Computed values

Within DFT-r2SCAN, tetragonal SnP is found to have a mean atomic volume of 22.4 Å³ per atom.
Within DFT-r2SCAN, CuSc₂Ge₂ [No. 12] is found to have a mean atomic volume of 17.4 Å³ per atom.